Calculated properties

r2SCAN gives orthorhombic La₃YCu₂ [Pmc2₁] a 44 component of the elastic stiffness tensor in Voigt notation of 12.8 GPa, a 55 component of the elastic stiffness tensor in Voigt notation of 23.7 GPa and a 66 component of the elastic stiffness tensor in Voigt notation of 25.1 GPa.

r2SCAN predicts that YMg3Ni7Rh [R3m] has a number of electrons in occupied 4d states per Y atom of 2.5, a normalized first moment of the occupied Y 4d projected density of states about EF of -2.67 eV, a number of electrons in occupied 3d states per Ni atom of 8.9, a normalized first moment of the occupied Ni 3d projected density of states about EF of -1.87 eV, a number of electrons in occupied 4d states per Rh atom of 8.5 and a normalized first moment of the occupied Rh 4d projected density of states about EF of -2.64 eV.

r2SCAN gives Nb2RuPd [P4/mmm] a magnitude of e²qQ/h at the Ru site of 24.3 MHz, a highest Ru NQR frequency of 7.28 MHz, an electric field gradient Vzz at Pd of 2.25 ×10²¹ V/m², an electric field gradient asymmetry η at the palladium nucleus of 0.00, a magnitude of e²qQ/h at the Pd site of 35.9 MHz and a highest Pd NQR frequency of 10.8 MHz.

r2SCAN+U predicts that orthorhombic Tl₂NiO₄ [Ima2] has an electron DOS effective mass of 0.13 m_e, an effective density of states for electrons at T = 300 K of 1.2e+18 per cm³, a splitting between the lowest CB and the next like-spin CB of 2.35 eV, a hole effective mass of 2.9 m_e, a density of states effective mass of holes of 4.4 m_e and an effective DOS Nv (T = 300 K) of 2.3e+20 per cm³.

r2SCAN predicts that Sr4Ir2Zn3 [C2/m] has a hyperbolic bandwidth of 0.00 eV and an avg. Im ε_inter for λ from 800 to 2500 nm of 32.

r2SCAN predicts that tetragonal Mg₄IrAu₃ [P4/mmm] has a mean atoms-in-molecules (AIM) basin volume for Mg of 5.4 Å^3, a mean atoms-in-molecules (AIM) basin volume for Ir of 27.2 Å^3 and a mean atoms-in-molecules (AIM) basin volume for Au of 28.3 Å^3.

r2SCAN+U shifted to the HSE06 gap predicts that trigonal Ba₃CaCo₂O₈ [P3̄m1] has a n(E ⊥ c) at 589 nm of 2.08 and a refractive index along the c axis at 589 nm of 2.22.

r2SCAN gives orthorhombic Mg₄In₃Sn [Pmma] an average Mg Bader charge of 1.43 e, an average In Bader charge of -1.37 e and an average Sn Bader charge of -1.61 e.

r2SCAN+rVV10 predicts that monoclinic CsTlAs [C2/m] has an enthalpy of formation of -0.41 eV atom⁻¹.

HSE06 gives C11H16Cl2CuN4 [P-1] a calculated smallest direct band-gap energy Eg,dir of 3.20 eV.

r2SCAN predicts that monoclinic HfTi₄Os [C2/m] has a mean atoms-in-molecules (AIM) basin volume for Hf of 18.1 Å^3, a mean atoms-in-molecules (AIM) basin volume for Ti of 13.7 Å^3 and a mean atoms-in-molecules (AIM) basin volume for Os of 29.7 Å^3.

r2SCAN+rVV10 predicts that monoclinic Rb₂Tl₃Br₅ [C2/m] has an average electron effective mass of 1.10 m_e.